DFT results

- SnCdCu2O4 (C2/m), (100) biaxial strain, ε∥ = -3.6%, ε⊥ = 0: DFT (PBEsol) average in-plane stress (tensile positive) -9.739 GPa
- Nb2Hf3O10 (I4/mmm), (001) in-plane biaxial strain of +2.4%: r2SCAN meta-GGA average in-plane stress (tensile positive) 14.34 GPa
- PbAu2 (Fd-3m), (001) in-plane biaxial strain of -2%: DFT (PBEsol) average in-plane stress (tensile positive) -2.189 GPa
- TiCa2GeN4 (I-4), (001) biaxial strain, ε∥ = -3%, ε⊥ = 0: DFT (PBEsol) average in-plane stress (tensile positive) -11.85 GPa
- CoO (R3m), -3% biaxial strain in the (0001) plane, other dimensions held: DFT (PBEsol) average in-plane stress (tensile positive) -11.29 GPa
- HfSi2O6 (C222), (100) biaxial strain, ε∥ = -2.4%, ε⊥ = 0: DFT (PBE) average in-plane stress (tensile positive) -5.286 GPa
- rock-salt sodium fluoride, (001) biaxial strain, ε∥ = +2%, ε⊥ = 0: r2SCAN meta-GGA average in-plane stress (tensile positive) 2.389 GPa
- Cu3Au7 (C2), (100) in-plane biaxial strain of -1.5%: DFT (PBE) average in-plane stress (tensile positive) -1.285 GPa
- Zn5CdO6 (Cm), (100) biaxial strain, ε∥ = +2.4%, ε⊥ = 0: DFT-LDA average in-plane stress (tensile positive) 7.274 GPa
- Sn4SiGe3 (P3m1), (0001) in-plane biaxial strain of +3%: DFT (PBEsol) average in-plane stress (tensile positive) 3.292 GPa
- Ge3Si3N8 (R3), -1.2% biaxial strain in the (10-10) plane: DFT (PBE) average in-plane stress (tensile positive) -5.418 GPa
- MoW2O9 (P-3m1), (0001) biaxial strain, ε∥ = +3%, ε⊥ = 0: DFT (PBE) average in-plane stress (tensile positive) 12.94 GPa
- GaYN2 (P3m1), (0001) biaxial strain, ε∥ = +2.4%, ε⊥ = 0: DFT (PBE) average in-plane stress (tensile positive) 5.568 GPa
- NbHf3O8 (P-4m2), (001) in-plane biaxial strain of +1%: DFT (PBE) average in-plane stress (tensile positive) 5.417 GPa
- Hf2SrBaO6 (P4/mmm), (001) in-plane biaxial strain of +1.5%: DFT (PBEsol) average in-plane stress (tensile positive) 5.603 GPa
- SnTiBa2O6 (P4/mmm), (110) biaxial strain, ε∥ = -2.25%, ε⊥ = 0: DFT (PBEsol) average in-plane stress (tensile positive) -10.21 GPa
- Hf2PbBaO6 (P4/mmm), (110) in-plane biaxial strain of +2.25%: DFT (PBEsol) average in-plane stress (tensile positive) 6.894 GPa
- Hf2ZrTiO8 (C2/m), -2.25% biaxial strain in the (001) plane, other dimensions held: DFT (PBE) average in-plane stress (tensile positive) -11.88 GPa
- GaNi4CuSe8 (F-43m), (110) in-plane biaxial strain of -0.75%: DFT (PBEsol) (remark: doubtful) average in-plane stress (tensile positive) -1.077 GPa
- thortveitite-type indium disilicate, (100) biaxial strain, ε∥ = +3%, ε⊥ = 0: DFT-LDA average in-plane stress (tensile positive) 9.934 GPa
- MoReO6 (Cmmm), (100) in-plane biaxial strain of -0.75%: DFT (PBE) average in-plane stress (tensile positive) -3.534 GPa
- Ni6GeSi (P4/mmm), (001) biaxial strain, ε∥ = -3.6%, ε⊥ = 0: DFT (PBEsol) average in-plane stress (tensile positive) -22.55 GPa
- GeSi2N4 (Pm), -2.4% biaxial strain in the (100) plane: DFT (PBE) average in-plane stress (tensile positive) -10.19 GPa
- CuAgCo (P3m1), (0001) in-plane biaxial strain of -1.5%: DFT (PBEsol) (remark: doubtful) average in-plane stress (tensile positive) -5.689 GPa